DFT results

## SiO2/Si(001) (model 2), O atom (bonded to 2 Si at 1.62 to 1.64 Å with an angle of 130°; 2.6 Å from the defect's centre; 0.2 Å into the Si from the interface) at interstitial H (charge 0; spin moment 1 μB; 1.9 Å into the Si from the interface) in a stack
DFT-HSE06 results
remark: one small model of the interface
O IAO charge (ground state): -0.91 e

## amorphous HfO2 film on amorphous SiO2, O atom (bonded to 2 Si at 1.57 Å with an angle of 174°; 6.0 Å into the amorphous SiO2 from the interface) in a stack
DFT-HSE06 results
remark: one small model of the interface
O IAO charge (ground state): -0.93 e

## amorphous SiO2 on an amorphous InGaZnO4 substrate (structural model 2), O atom (bonded to 1 H at 1.00 Å, 1 Zn at 1.87 Å and 1 In at 2.03 Å; bonded to the added H; 5.1 Å into the amorphous InGaZnO4 from the interface) at W on Ga's site with added H (charge +4; 5.9 Å into the amorphous InGaZnO4 from the interface) in a stack
DFT-HSE06 results
remark: one small model of the interface; includes a wider rearrangement of the stack
O IAO charge (ground state): -0.91 e

## Al-doped HfO2/SiO2 dielectric stack on the (001) surface of silicon, O atom (bonded to 1 Al at 1.80 Å and 2 Hf at 2.10 to 2.13 Å; 2.5 Å into the amorphous HfO2 from the SiO2/HfO2 interface nearest the channel's lower face) in a stack
DFT-HSE06 results
remark: one small model of the interface
O IAO charge (ground state): -0.84 e